| Formula | System | Method | Remark | Shortest Mn-Si distance [Å] | Shortest Mn-Ti distance [Å] | Bader charge of the Mn solute [e] | Expansion normal to the boundary, relative to the clean one [Å] |
|---|---|---|---|---|---|---|---|
| Mn replacing Si at the (113) twin boundary of C54-type TiSi2 | 2.79 solutes/nm², a < b < c setting | DFT-r2SCAN | the solute changed the boundary's structure | 2.27 | 2.48 | -0.45 | -0.11 |